First-principles data

## RhSi (rhodium silicide) (Pnma), Ta_Si defect, chemical-potential range limited by precipitation of the pure elements or by vacancies forming spontaneously, without other compounds as competing phases
optB86b-vdW on r2SCAN geometries results
remark: not checked against measurements
solution energy of Ta under Rh-rich conditions, relative to bulk Ta: 0.50 eV
solution energy of Ta under Si-rich conditions, relative to bulk Ta: 2.07 eV

## Co interstitial in a-Zn2SiO4, charge q = +3, EF − E_VBM = Eg/2, mean of the per-cell minimum-energy sites
r2SCAN+rVV10 on r2SCAN geometries results
remark: not checked against measurements; a learned potential made the glass
insertion energy relative to bulk Co: 0.67 eV
incorporation energy relative to an isolated Co atom: -4.22 eV

## PtAl2 (platinum dialuminide) (Fm-3m), F_i defect, lowest-energy site, F coordinated by 2 Al, host Pt atoms relaxed off their lattice sites, F supplied by HF releasing H2
r2SCAN results
remark: not checked against measurements; the lowest interstitial has a host atom off its site, which may take a high barrier to reach; in the undisturbed crystal it would dissolve less, bind to vacancies more strongly and perhaps move faster
solution energy without ZPE correction: 0.42 eV
heat of solution with zero-point correction: 0.35 eV

## Ag interstitial in a-Si4O5N2, charge q = -1, EF − E_VBM = Eg/2, mean of the per-cell minimum-energy sites
PBEsol on r2SCAN geometries results
remark: not checked against measurements; a learned potential made the glass
insertion energy relative to bulk Ag: 2.25 eV
incorporation energy relative to an isolated Ag atom: -0.83 eV

## Ru2Al3 (I4/mmm), Y_Ru defect, chemical-potential range limited by precipitation of the pure elements or by vacancies forming spontaneously, without other compounds as competing phases
RPBE on r2SCAN geometries results
remark: not checked against measurements
solution energy of Y under Ru-rich conditions, relative to bulk Y: 2.56 eV
solution energy of Y under Al-rich conditions, relative to bulk Y: 0.88 eV

## TaN (P-62m), P trapped at a vacancy of Ta, the lowest of the inequivalent Ta sites, P next to 3 N, including the vacancy's formation, P taken from PH3 with release of H2, removed Ta referred to the pure element
RPBE on rescaled r2SCAN geometries results
remark: not checked against measurements
solution energy without ZPE correction: 4.07 eV
impurity solution energy after r2SCAN zero-point correction: 3.91 eV

## an extra Sn atom in amorphous TiO2, charge +2, Fermi level at mid-gap, mean over cells' lowest sites
PBEsol on r2SCAN geometries results
remark: not checked against measurements; a learned potential made the glass
insertion energy relative to bulk Sn: -1.64 eV
incorporation energy relative to an isolated Sn atom: -5.21 eV

## Fe_i in a-SiN:H ([H] = 20 at.%), charge state q = 0, lowest-energy site per supercell, averaged over supercells
PBEsol on r2SCAN geometries results
remark: not checked against measurements; the glass is a bond-switching model; the glass settled further in some cells; the guest binds to a flaw of the glass in some cells; this method may prefer other sites
insertion energy relative to bulk Fe: 1.95 eV
incorporation energy relative to an isolated Fe atom: -3.71 eV

## Ni2Si (dinickel silicide) (Pnma), Br_i defect, most stable configuration, Br chemical potential from HBr (reactant) and H2 (product)
PBEsol on rescaled r2SCAN geometries results
remark: not checked against measurements; the whole cell distorts with the interstitial, so it may depend much on the cell's size; the small cell strains the interstitial, raising its energy
solution energy without ZPE correction: 7.63 eV
impurity solution energy after r2SCAN zero-point correction: 7.63 eV

## Ag (silver) (Fm-3m), Cd_Ag defect
optB86b-vdW on r2SCAN geometries results
remark: not checked against measurements
heat of solution of Cd from bulk cadmium: -0.25 eV

## ScAl (Pm-3m), Ag_Al defect
optB86b-vdW on r2SCAN geometries results
remark: not checked against measurements
defect formation energy of dissolved Ag, chemical potentials fixed by bulk Ag and bulk Al: 0.39 eV

## TiSi2 (titanium disilicide) (Fddd), Be_Si defect, chemical-potential range limited by precipitation of the pure elements or by vacancies forming spontaneously, without other compounds as competing phases
RPBE on r2SCAN geometries results
remark: not checked against measurements
solution energy of Be under Ti-rich conditions, relative to bulk Be: 0.25 eV
solution energy of Be under Si-rich conditions, relative to bulk Be: 1.03 eV